First-principles data

According to r2SCAN, an O atom (bonded to 2 In and 2 Ga at 1.90 to 2.30 Å) in amorphous InGaZnO4 quenched at 270 K/ps (pristine structure from quench run 1) (remark: such values missed their lab check; a learned potential made the glass) has a quadrupole coupling C_Q of ¹⁷O of 1.11 MHz and a field-gradient asymmetry η of 0.73.